Simulation summary

crystal & symmetry & case & method & remark & result \\
\hline
bare cubic TaN(100), distorted & - & surface Ta atom (bonded to 5 N, and to Cl of the adsorbate; 0.5 Å below the adsorbate-free surface's top heavy atom; one of 4 alike) beside reacted GeCl4 (split into Cl2Ge (on Ta) and 2 × Cl (on Ta)), coverage 0.65 per nm² & r²SCAN on r²SCAN+rVV10 geometries & the thin slab distorts; the surface is metastable, as it has a lower form; other products may be lower & Bader charge of Ta (ground state) 2.02 e; Bader charge of Ta (with the core hole, counting its charge) 1.51 e; range of the initial-state Ta 4f7/2 shifts over the like atoms (highest less lowest) 0.16 eV \\
monoclinic hafnium oxide & P21/c & defect pair of substitutional Ta on the Hf site and substitutional S on the O site, charge +1, on the O site with 3 Hf at 2.04 to 2.14 Å, atom: Ta with 6 O at 1.95 to 2.25 Å and 1 S at 2.32 Å, part of the defect & r²SCAN & - & Bader charge of Ta (ground state) 2.80 e \\
bare α-Al2O3(0001) & - & Ta atom (bonded to 4 N, and to O of the surface) of intact adsorbed Ta(NtBu)(NEt2)3, coverage 0.73 per nm² & r²SCAN on r²SCAN+rVV10 geometries & partly dissociated, with a bond stretched by over 18% & Bader charge of Ta (ground state) 2.47 e; Bader charge of Ta (with the core hole, counting its charge) 2.24 e; adsorbate's gain of Bader electrons with the core hole (which overstates the charge transfer) 0.22 \\
Nb4N3 & I4/mmm & interstitial Ta diffusion & r²SCAN & - & Bader charge of Ta (at the transition state) 1.25 e; magnetic moment of Ta (at the transition state) 0 μB; relaxation volume (at the transition state) 19.4 Å³; shortest Ta-N distance (at the transition state) 2.13 Å \\
β-Si3N4(0001) with 6.0 F and 6.0 NH per nm² & - & Ta atom (bonded to 5 Cl, and to F of the surface) of intact adsorbed TaCl5, coverage 0.67 per nm² & r²SCAN on r²SCAN+rVV10 geometries & less sure, as electrons probably drifted into a level that the hole pulls down & Bader charge of Ta (with the core hole, counting its charge) 2.24 e; adsorbate's gain of Bader electrons with the core hole (which overstates the charge transfer) 0.15 \\